HISS predicts that a Ge vacancy near the interface of SiO2 on Si0.75Ge0.25(001) strained to Si (2.1 Å into the Si0.75Ge0.25 from interface 1, at a site bonded to 1 Ge + 3 Si) (remark: one site in one model; shallow levels aren't counted; the defect moves or rebonds away from this site; includes a wider rearrangement of the stack; a lower state of another sort isn't counted) has a stable charge with the Fermi level at the VBM of Si0.75Ge0.25 of 0.00 e and a stable charge with the Fermi level at the CBM of Si0.75Ge0.25 of -2 e.